First-principles data

Calculations on carbon incorporated on the oxygen sublattice next to carbon incorporated on the oxygen sublattice (C_O–C_O) in alpha-quartz SiO2 with r²SCAN (remark: the host may rearrange around C_O–C_O(+2)) yield a metastable (+2/+1) double donor level above the valence band of 1.28 eV.
Calculations on Y on Hf's site next to a vacancy of O in HfSiO4 (I41/amd) with r²SCAN yield a metastable (+1/0) donor level above the valence band of 2.88 eV and a metastable (0/−1) acceptor level above the valence band of 2.63 eV.
Calculations on carbon incorporated on the nitrogen sublattice next to a boron-on-nitrogen antisite (C_N–B_N) in hexagonal BN with HSE06 (remark: B_N–C_N(+3) may not be converged) yield a metastable (+3/+2) triple donor level above the valence band of 0.75 eV and a metastable (+3/+2) triple donor level below the conduction band of 4.81 eV.
Calculations on tin incorporated on the hafnium sublattice next to carbon incorporated on the oxygen sublattice (Sn_Hf–C_O) in baddeleyite-type HfO2 with HSE06 yield a metastable (−1/−2) double acceptor level above the valence band of 3.00 eV and a metastable (−1/−2) double acceptor level below the conduction band of 2.69 eV.
With HSE06, we obtain for nitrogen incorporated on the oxygen sublattice next to fluorine incorporated on the oxygen sublattice (N_O–F_O) in monoclinic ZrO2 (remark: F_O–N_O(+5) may not be converged) a metastable (+5/+4) transition level above the valence band of 1.47 eV and a metastable (+5/+4) transition level below the conduction band of 3.74 eV.
With r²SCAN, we obtain for the oxygen self-interstitial next to zirconium incorporated on the lanthanum sublattice (O_i–Zr_La) in A-type La2O3 a metastable (+1/0) donor level above the valence band of 1.52 eV, a metastable (0/−1) acceptor level above the valence band of 0.75 eV and a metastable (−1/−2) double acceptor level above the valence band of 4.32 eV.
Calculations on N on C's site next to P on Si's site in 3C-SiC (F-43m) with HSE06 yield a metastable (+2/+1) double donor level above the valence band of 2.09 eV, a metastable (+2/+1) double donor level below the conduction band of 0.14 eV, a metastable (+1/0) donor level above the valence band of 1.86 eV and a metastable (+1/0) donor level below the conduction band of 0.37 eV.
Calculations on oxygen in an interstitial position next to substitutional aluminum (O_i–Al_Si) in Si with r²SCAN yield a metastable (+1/0) donor level above the valence band of -0.15 eV and a metastable (0/−1) acceptor level above the valence band of 0.12 eV.